First-principles data

plutonium monosulfide (PuS) [R-3m, #166]; r²SCAN; weighted surface energy of the Wulff shape: 0.81 J/m²; dominant facet family's share of the equilibrium crystal shape (ECS) area: 100 %; flatness of the Wulff construction: 1; elongation ratio of the Wulff shape: 1.07; formation energy ΔEf for a 5 nm crystallite: -2.016 eV/atom
Cd–P in GaN; HSE06 level and multiphonon plus radiative capture, with detailed balance; DLTS peak position: 954 K
Ba3MgSe2S3 [P63/mcm], (21-30) surface; r2SCAN+rVV10; surface energy σ: 0.57 J/m²
SrBeO2 [I-42d, #122]; r²SCAN; volume per atom: 11.2 Å³/atom